Heusler Ni<sub>2</sub>NbGa in #225, relaxed using the r2SCAN functional by HSE06 hybrid DFT (remark: the lattice has imaginary phonons at 295 K in one or more functionals) → product ρλ of resistivity and mean free path (constant mean free path) 13.6 ×10⁻¹⁶ Ω m²
NH<sub>2</sub>/NH-terminated amorphous Si<sub>3</sub>N<sub>4</sub> (4.3 NH<sub>2</sub>/nm², 4.3 NH/nm²), reaction [C5H9O2]* + Mo(CO)6 → [C5H9O2]Mo(CO)5* + CO at a full inhibitor layer of pivalic acid (bound by tBuCOOH + NH2* → C5H9O2* + NH3; 3.4 per nm²), less one molecule per cell,, A = 1.16 nm², P = 10 Pa by transition-state theory on r2SCAN+rVV10 (remark: not checked against measurements; its edge-sharing tetrahedra may be unusually reactive; one patch of a glass that a learned potential made; the slab has a lower form; with estimated vibrations) → log10 of the net rate per site in s⁻¹, ignoring competing reactions (150 °C) -10.3, log10 of the net rate per site in s⁻¹, ignoring competing reactions (250 °C) -8.3, log10 of the net rate per site in s⁻¹, ignoring competing reactions (350 °C) -6.9
gaseous GeMe3(tBu)⁺, doublet, cation of: (tert-butyl)trimethylgermane by ωB97X-D3(BJ) → Hirshfeld charge on the Ge atom 0.51 e, Hirshfeld charge on each methyl ligand 0.02 e, Hirshfeld charge on the tert-butyl ligand 0.43 e, Hirshfeld spin population on the Ge atom 0.20, Hirshfeld spin population on each methyl ligand 0.03, Hirshfeld spin population on the tert-butyl ligand 0.70
gaseous diethylzinc (ZnEt2), C atom (bonded to 3 H and C; one of 2 alike), single molecule in vacuum by r2SCAN+rVV10 → bond length C-H 1.09 Å, bond length C-C 1.53 Å
amorphous InGaZnO4 (cooled at 3 K/ps), O atom (bonded to 2 Ga and 1 Zn at 1.86 to 2.00 Å), defect-free, quenched sample 8 by r2SCAN meta-GGA (remark: such values missed their lab check; a learned potential made the glass) → quadrupole coupling C_Q of ¹⁷O 5.28 MHz, field-gradient asymmetry η 0.57
rock-salt AlN doped with 8.33 at.% Y (cation basis), fully relaxed, single Al<sub>44</sub>Y<sub>4</sub>N<sub>48</sub> SQS by r2SCAN+rVV10 → effective coordination number of Al 5.8, mean bond length of Al 2.040 Å, effective coordination number of Y 6.0, mean bond length of Y 2.232 Å, effective coordination number of N 5.7, mean bond length of N 2.050 Å
unsaturated bond on a Ge atom bonded to three other Ge atoms, close to the interface of GeO<sub>2</sub> on Ge(001), in the germanium, 1.4 Å away from interface 2 by TASK (remark: one site in one model; the same calculation in HSE06 failed its lab check on Si and SiC) → effective correlation energy U (charge 0) 0.74 eV
gaseous BiCl2⁻, triplet, anion of: bismuth dichloride by B2GP-PLYP-D3(BJ)//ωB97X-D3(BJ) → electronic energy of the singlet relative to the triplet 0.24 eV
isomerization of the cyclic adsorbate cyclo[CCCHCHCHCH]* to ring-opened CHCHCHCHCC* on Mo(111) by rev-vdW-DF2 (remark: not checked against measurements) → reaction energy (each species adsorbed separately) -0.24 eV
layered hexagonal (held flat) ZnO with Li on 4.17% of the cation sites and In on 4.17% of the cation sites, stress-free, one quasi-random Zn44Li2In2O48 cell by r2SCAN+rVV10 (remark: not checked against measurements) → energy relative to the wurtzite phase 88.1 meV per formula unit
clean Cu(100) surface after uptake of 1.0 I atoms/nm², reaction HI(g) → I(surface) + 1/2 H2(g), 1.01 nm² supercell by RPBE//r2SCAN+rVV10 (remark: r2SCAN+rVV10 missed its lab check) → mean reaction energy (from zero up to this coverage) -1.34 eV
anatase titanium dioxide in #141, Fe-on-Ti substitution, ground-state configuration in each charge state by r2SCAN meta-GGA (remark: not checked against measurements) → relaxation volume (charge -1, Fermi level at the valence band top) 1.2 Å³, relaxation volume (charge -1, Fermi level at the conduction band bottom) 1.8 Å³
gas-phase dissociative electron attachment e⁻ + RhCp(CO)(OH2) → Rh(CO)(OH2) + Cp⁻ by ωB97M-V//ωB97X-D3(BJ) (remark: not checked against measurements) → thermochemical threshold energy at 0 K 1.00 eV
Si(100)-(2×1) passivated with one F per dimer atom (two per dimer), etch step F2(g) → F (on a further Si and a further Si) + F (on a further Si), with the surface's Si-Si parted (the first reaction of F2 near the Ge-Si back bond of (*Si)GeF3; once the site has reacted with 2 F2; Ge in place of the reacting Si atom), 1.18 nm² supercell by transition-state theory on rev-vdW-DF2//r2SCAN+rVV10 (remark: r2SCAN+rVV10 missed its lab check on barriers; another bond may react more easily; the saddle may be that of another motion) → log10 of the rate of crossing the barrier in s⁻¹ (from the gas at 1 Torr, per free site, 25 °C) 3.1, log10 of the rate of crossing the barrier in s⁻¹ (from the gas at 1 Torr, per free site, 250 °C) 3.1, log10 of the rate of crossing the barrier in s⁻¹ (from the gas at 1 Torr, per free site, 600 °C) 3.3, log10 of the rate constant of crossing the barrier in s⁻¹ (from the adsorbed state, 25 °C) 11.0
the gas-phase dissociative electron attachment e⁻ + Zn(O2CH)2 → Zn(O2CH) + O2CH⁻ by r2SCAN-D4//ωB97X-D3(BJ) (remark: not checked against measurements) → thermochemical threshold energy at 0 K 0.97 eV
rutile-type TiO<sub>2</sub> with 2 substitutional Gd on the Ti sublattice and 1 vacancy on the O sublattice per 8-formula-unit cell, stress-free C2 structure, lowest-energy arrangement identified by r2SCAN+rVV10 (remark: not checked against measurements; 4f levels left out) → share of O in the valence band edge 0.99, share of Ti in the conduction band edge 0.93, share of O in the conduction band edge 0.05